First-principles data

cubic lanthana (space group Ia-3), Ru at an interstitial site (Ruᵢ) by DD-RSH-CAM (remark: a lower state may be missing; this method missed its lab check on levels) -> no-phonon line energy for electron trapping by the defect in charge state +3 3.41 eV, lattice relaxation energy for electron capture by the +3 charge state 1.09 eV, mean energy of the phonons coupled to electron capture by a center of charge +3 55 meV, lower bound on the electron–phonon coupling strength (Huang–Rhys S) for electron capture at defect charge +3 20.0, classical electron capture barrier for charge state +3 1.23 eV, peak photon energy emitted if electron capture by the +3 charge state is radiative 2.32 eV
hydrogen-terminated Ge(110) surface, reaction SiH3CH3(g) + H* → SiH2CH3* + H2(g) (exchange with a surface group; the two bonds swap partners) at a surface Ge atom, periodic surface cell, 1.36 nm² by ωB97M-V//r2SCAN+rVV10 (remark: not checked against measurements) -> surface reaction barrier from the adsorbed reactant, E_act 2.56 eV, apparent barrier referenced to separated reactants 2.32 eV, ΔE‡_rev (adsorbed products) 2.61 eV, ΔE‡_overall, largest rise from any state to a subsequent one, desorption step included 2.56 eV
amorphous InZnO_x (In/Zn = 1/5), O atom (bonded to 1 In and 2 Zn; 3.77 Å from the defect) at interstitial H (charge +1; as a hydroxyl; nearest metals Zn at 2.4 Å, Zn at 2.5 Å, Zn at 2.5 Å, Zn at 2.6 Å and In at 2.7 Å) by r2SCAN meta-GGA (remark: not checked against measurements; a learned potential made the glass; without the cell's charged background, about 0.2 eV higher per unit of positive charge; with the core hole its sign may differ) -> O 1s BE shift (initial state only) vs. mean O BE of the defect-free film -0.22 eV, O 1s BE shift (initial state only, same atom, defective minus pristine) 0.03 eV
interstitial H near the interface of pseudomorphic Al0.25Ga0.75As on GaAs(001), 2.8 Å into the Al0.25Ga0.75As from interface 1, bonded to 1 As + 1 Ga at charge +1, bonded to 1 Al at charge -1, Fermi level at the VBM of GaAs, against H2 molecules by HSE06 hybrid DFT (remark: one site in one model; its depth differs with its charge; not checked against measurements) -> formation energy of the +1 charge state 0.82 eV
SnCl₂ + Si₂Cl₆ → Sn(SiCl₃)Cl + SiCl₄ (silylation, gas phase) by ωB97X-D3(BJ) -> Δ‡S at 298 K and 1 bar (singlet PES, referenced to separated reactants) -183.9 J/(mol K), zero-point energy of the singlet transition state relative to the separated reactants 1.1 kJ/mol
amorphous In-Ga-Zn oxide (In:Ga:Zn = 2:1:2), O atom (bonded to 2 In and 2 Ga; 2.79 Å from the defect) at an O vacancy holding one H (charge +1; as H on metal; the missing O was bonded to 2 In and 1 Zn; nearest metals In at 2.1 Å, Zn at 2.5 Å, Zn at 2.6 Å, In at 2.7 Å and Zn at 3.2 Å) by LAK on r2SCAN geometries (remark: such values missed their lab check; a learned potential made the glass) -> C_Q(¹⁷O) 2.75 MHz
entrance-channel complex of the gas-phase YCl₃ + SiH₂Cl₂ → YHCl₂ + SiHCl₃ exchange reaction, total electron spin 0 by PBE0-D3(BJ)//ωB97X-D3(BJ) (remark: not checked against measurements) -> H(298 K) − ΣH(free reactants, 298 K) -60.8 kJ/mol
amorphous In-Ga-Zn-O (In:Ga:Zn = 1:2:1), O atom (bonded to 1 In and 2 Ga; to 2 In and 2 Ga without the defect; 3.71 Å from the defect) at interstitial H (charge -1; as a hydroxyl; nearest metals Ga at 2.4 Å, Ga at 2.4 Å, In at 2.8 Å, Ga at 2.9 Å and Ga at 3.0 Å) by r2SCAN meta-GGA (remark: such values missed their lab check; a learned potential made the glass; it may ionize in a larger cell; metals trap two of the electrons, and in HSE06 such forms are almost never as stable as charge +1; includes a lasting rearrangement of the glass) -> C_Q(¹⁷O) 4.99 MHz, quadrupole asymmetry parameter η 0.59
gaseous As(OMe), name: methoxoarsenic by binary-encounter-Bethe (BEB) theory on G0W0 levels//ωB97X-D3(BJ) (remark: not checked against measurements) -> total cross section for ionization by electron impact at 10 eV 0.323 Å², total cross section for ionization by electron impact at 12 eV 0.834 Å², total cross section for ionization by electron impact at 15 eV 1.86 Å², total cross section for ionization by electron impact at 20 eV 3.73 Å², total cross section for ionization by electron impact at 30 eV 6.39 Å², total cross section for ionization by electron impact at 50 eV 8.43 Å²
Ta(110) (clean surface), ordered monolayer of the carboxylic acid C8H8O2 (R-COOH → RCOO* + ½ H2, R = benzyl), 3.72 molecules/nm², 2 per cell by BEEF-vdW on rev-vdW-DF2 geometries (remark: not checked against measurements; a carboxylate has bent over, and binds through its carbon too) -> average reaction energy per adsorbate (uncoated surface and gas as reference, negative = favourable) -3.29 eV
Rh(hfac)(CO)₂* → Rh(CF₃C(O)CC(CF₃)O)(CO)₂* + H* on Rh(111) at 11.4 Al per nm² precoverage, 1.57 nm² cell, hfac: hexafluoroacetylacetonate by harmonic transition-state theory on optB88-vdW//rev-vdW-DF2 (remark: the same calculation in rev-vdW-DF2 missed its lab check on clean surfaces' barriers; the surface itself rearranges; it may split as it lands; the layer has a lower arrangement that the search missed; the layer rearranges into a higher form than its reference, and a lower one may exist; the search may have missed a lower arrangement of the layer; may be too fast, as any rise to the separated fragments isn't counted) -> log10 of the forward rate coefficient in s⁻¹ at 200 °C -9.6, log10 of the forward rate coefficient in s⁻¹ at 300 °C -5.7, log10 of the forward rate coefficient in s⁻¹ at 400 °C -2.9
titanium monosilicide (TiSi) (space group Pnma), neutral Ti-site vacancy (V(Ti)) by RPBE on r2SCAN geometries (remark: not checked against measurements) -> E_f (bulk Ti reference) 3.09 eV
gaseous Ge(allyl)Cl3, name: (allyl)trichlorogermane by G0W0@ωB97X-D3(BJ)//ωB97X-D3(BJ) -> binding energy of occupied level 1, counted from the highest, with levels of like energy grouped 10.1 eV, binding energy of occupied level 2, counted from the highest, with levels of like energy grouped 11.9 eV, binding energy of occupied level 3, counted from the highest, with levels of like energy grouped 12.0 eV, binding energy of occupied level 4, counted from the highest, with levels of like energy grouped 12.5 eV, binding energy of occupied level 5, counted from the highest, with levels of like energy grouped 13.3 eV, binding energy of occupied level 6, counted from the highest, with levels of like energy grouped 13.8 eV
amorphous In-Ga-Zn-O (In:Ga:Zn = 3:1:2), hydroxyl's H at interstitial H (charge +1) by LAK on r2SCAN geometries (remark: such values missed their lab check, which had only other elements; a learned potential made the glass; some sites aren't minima in HSE06; some sites include a lasting rearrangement of the glass) -> absolute ²H quadrupole coupling constant C_Q, averaged over 29 sites 0.239 MHz, ²H C_Q magnitude (min. of 29 sites) 0.099 MHz, magnitude of the ²H NQCC C_Q, highest of 29 sites 0.306 MHz, SD (1σ) of abs(C_Q) for ²H over 29 sites 0.050 MHz, magnitude of the ²H NQCC C_Q, 9-site average for O–H groups bound through O to 2 In and 1 Zn 0.237 MHz
GaAs(110) (clean surface), O atom (bonded to O, and to As of the surface) of intact adsorbed O3, 0.74 nm⁻² coverage by HSE06 ΔSCF on r2SCAN+rVV10 geometries (remark: its lab check passed, but had no case like this; at best metastable, as a reacted form is lower; a bond of the surface opens; less sure, as electrons probably drifted into a level that the hole pulls down) -> O 1s core-level binding energy (CLBE, from the surface's pre-adsorption vacuum level, aligned to one measured peak) 537.14 eV
BaZrO₃ in the perovskite structure with 1 Al and 1 F substituting for Zr and O, respectively, per 8 f.u., energetically preferred among sampled configurations, mechanically free, P4 structure by r2SCAN+rVV10 (remark: not checked against measurements; its symmetry isn't settled) -> average Ba bond length 2.938 angstrom, minimum first-shell bond length R_min of Ba 2.863 angstrom, effective number of nearest neighbors around Ba 11.9, maximum displacement of barium atoms from their ideal sites 0.08 angstrom, average Zr bond length 2.089 angstrom, minimum first-shell bond length R_min of Zr 1.996 angstrom
4H-silicon carbide, As–Cl defect pair (As(Si)–Cl(C)), in the hh configuration (C on h, Si on h), M = 0 μB (q = +2) and 1 μB (q = +1), metastable structure at q = +2 by r2SCAN meta-GGA (remark: depends on the cell's size) -> generalized coordinate change ΔQ, charge states +2/+1 1.38 amu^½ Å, largest single-atom relaxation between charge states +2 and +1 0.24 angstrom
Si-site As substitution at the coincidence interface joining tetragonal MoSi₂(110) to Si-terminated 3C-SiC(111), most compressed Si site substituted (one solute per 0.71 nm²), 4:9 commensurate cells, misorientation 0.1°, SiC strains -2% and -2.3% by r2SCAN meta-GGA (remark: not checked against measurements; an idealized interface, with no sites tried inside the SiC) -> segregation energy from substitutional solution in the MoSi₂ bulk (negative when the solute is bound) -0.33 eV
IGZO (InGaZnO₄) (space group P2/m), W–O defect pair (W(In)–Oᵢ), cation-ordered model, 6-fold O-coordinated In site, mean neighbour distance 2.19 Å, spin moment 1 μB at charge +2 and 0 μB at charge +1, higher-energy local minimum at charge +1 by HISS (remark: one charge is never the lowest (negative U); this method missed its lab check) -> (1+/2+) thermodynamic transition level above the valence band edge 1.72 eV, (1+/2+) thermodynamic transition level below the conduction band edge 2.32 eV
bare InN(10-10) surface, reaction N2H4(g) → N2H3* + H* (dissociative adsorption; N2H3 goes to the In atom and H to the N atom) at two bonded surface atoms (bare In and bare N), periodic surface cell, 1.61 nm² by HSE06-D3(BJ)//r2SCAN+rVV10 (remark: not checked against measurements) -> reactant adsorption energy (negative if bound) -1.81 eV, product energy referenced to the separated reactants -2.81 eV
reaction Al(CH3)3* → Al(CH3)2* + CH3* on Al-terminated γ-TiAl(110) precovered with 3.7 CH3CH(CH3)O per nm², cell cross-section 1.37 nm^2 by harmonic transition-state theory on RPBE//rev-vdW-DF2 (remark: an adsorbed state may be short-lived; it may split as it lands; the layer rearranges into a higher form than its reference, and a lower one may exist; the search may have missed a lower arrangement of the layer; the barrier may be far too high, as the top wasn't joined to the reactant; no saddle, as the path falls straight to the products; the reactant is unbound in this method, so this means little) -> log10 of the forward rate coefficient in s⁻¹ at 200 °C -9.1, log10 of the forward rate coefficient in s⁻¹ at 300 °C -5.9, log10 of the forward rate coefficient in s⁻¹ at 400 °C -3.6
amorphous In-Ga-Zn oxide (In:Ga:Zn = 5:1:6), O atom (bonded to 3 In and 1 Zn; 3.53 Å from the defect) at an O vacancy (charge +2; the missing O was bonded to 2 In and 2 Zn; nearest metals In at 2.2 Å, Zn at 2.5 Å, Zn at 2.5 Å, Zn at 2.9 Å and Zn at 3.2 Å) by r2SCAN meta-GGA (remark: such values missed their lab check; a learned potential made the glass; includes a lasting rearrangement of the glass; the sign means little, as η is near 1) -> C_Q(¹⁷O) 2.82 MHz, quadrupole asymmetry parameter η 0.96
the aqueous cleavage of the Ge-O bond of Ge(GeH3)3-OH (a cluster model of germanium) by OH⁻, 3 further explicit waters, etchant at 1 mol/L, associative path by ωB97M-V/C-PCM//B3LYP-D4 (remark: this method missed its lab check; rough, as its top isn't a saddle) -> Gibbs free energy of activation ΔG‡ at 25 °C for the greatest climb from the reactants or any previously reached minimum 44.3 kJ/mol, log10(k_Eyring/s⁻¹) per bond at 25 °C with 1 mol/L etchant 5.0
S on Si's site with added H near the interface of Si4O5N2 on Si(001), 2.9 Å into the Si from interface 1 by r2SCAN meta-GGA (remark: one site in one model; the same calculation in HSE06 missed its lab check) -> +1/0 trap level above the silicon valence band edge 0.76 eV
sapphire (aluminum oxide), Ga–H defect pair (Ga(Al)–Hᵢ), net magnetization 0 μB (q = +1), 1 μB (q = 0), metastable geometry for q = +1 by r2SCAN meta-GGA (remark: one charge is never the lowest (negative U); one vibration describes it poorly; such values missed their lab check) -> Huang–Rhys S of the final charge state +1 after a vertical transition at the geometry of charge state 0 26, 1D effective phonon energy ħΩ, charge +1, +1/0 CCD 158 meV, 1D effective phonon energy ħΩ, charge 0, +1/0 CCD 70 meV
bixbyite indium(III) oxide, N–Zr defect pair (N(O)–Zr(In)), energetically preferred configuration in each charge state by HSE06 hybrid DFT (remark: not checked against measurements) -> relaxation volume ΔV_rel of the 0 charge state 1.0 Å^3, lower bound over defect orientations of the formation energy change per unit tensile biaxial strain in the (001) plane, defect charge 0 -22 meV/%, (dE_f/dε_∥)_max over orientations, (001) biaxial strain, tension positive, q = 0 -2 meV/%, lowest slope of formation energy vs. tensile strain among defect orientations, uniaxial stress along [110], charge 0 -15 meV/%, strain derivative of the defect formation energy for uniaxial stress along [110] (tensile strain positive), charge state 0, maximum over defect orientations 1 meV/%
nickel monoaluminide (NiAl) (space group Pm-3m), W randomly substituted for Al, 6% of Al sites, equivalent to 2.8 per 100 total lattice sites, no thermal vibrations, isotropic average by LDA + Kubo-Greenwood on PBEsol geometries -> residual electrical resistivity 48.3 μΩ cm, ratio of residual resistivity ρ0 to defect content 17 μΩ cm per % of sites
amorphous SiBCN containing 8 atomic percent hydrogen (modeled as Si₂₈B₂₄N₅₄C₈H₁₀), reaction Si-N + CH3OH → Si-OCH3 + H-N of one molecule with one Si-N bond, at one 1.84 Å bond picked for a low transition state and for a low product, with the attacked Si bonded to 4 N, and the leaving N to 3 Si at angles of 108° and 129° to the bond, in the product by r2SCAN+rVV10 (remark: the glass is a bond-switching model) -> interatomic distance from the attacked Si center to the leaving-group N 3.25 angstrom, internuclear distance r between the attacked silicon and the oxygen of the attacking molecule 1.65 angstrom, distance between the O of the molecule and the transferred H 1.80 angstrom, N···H distance (leaving atom to transferred atom) 1.02 angstrom
excess Na atom in non-crystalline Ru₇₀Ta₃₀, optimized from starting points in the largest free-volume pockets, avg. over sites by RPBE on r2SCAN geometries (remark: not checked against measurements; a learned potential made the glass; some hops end in hardly any well; a lower path may be missing) -> solution energy at the saddle point of the lowest-barrier hop, relative to bulk Na 4.38 eV
CH₃OH(ad) → CH₂OH(ad) + H(ad) on Cp/Mo(321) (Cp precoverage 2.4 × 10¹⁴ cm⁻²), cell cross-section 1.67 nm^2 by harmonic transition-state theory on RPBE//rev-vdW-DF2 (remark: the layer has a lower arrangement that the search missed) -> lg(k_rev/s⁻¹) at 300 °C, site-normalised, unit coverages 2.7
gaseous Ru(allyl)Br(CO), name: (allyl)bromo(carbonyl)ruthenium by CCSD(T)//ωB97X-D3(BJ) (remark: not checked against measurements) -> VIE 8.60 eV, adiabatic ionization energy 8.31 eV, vertical electron affinity (VEA) 0.78 eV, AEA 1.70 eV, anion vertical electron detachment energy (VEDE) 2.99 eV
clean GaSb(110), reaction Mg (adatom) + Ga (top layer) → Mg (top layer) + Ga (adatom) (incorporation of an adatom), 1.58 nm² cell by r2SCAN+rVV10 (remark: includes a rearrangement of the surface) -> Bader charge of the Mg adatom 1.33 e